DFT results

According to r2SCAN+rVV10, the (100) face of Tl2HfSe3 (P21/m) has a surface formation energy of 0.3 J m⁻².
At the r2SCAN+rVV10 level, the (001) face of Mo8BrF47 (I4mm) shows a surface formation energy of 0.1 J m⁻².
According to r²SCAN, the (110) face of chalcopyrite CdGeP2 (I-42d) has a surface formation energy of 0.7 J m⁻².
At the r2SCAN+rVV10 level, the (211) face of Cu2HgSnTe4 (I-4) shows a surface formation energy of 0.5 J m⁻².